DFT results

crystal, space group, system, theory, calculated E_gap [eV]
tetragonal Cu₂Ti₃Zn, "P4/mmm, No. 123", cell parameters taken from Sc₃Cu₂Zn, HSE06, 0.00
monoclinic Al₂Ge₂O₇, "C2/m, No. 12", -, HSE06, 5.78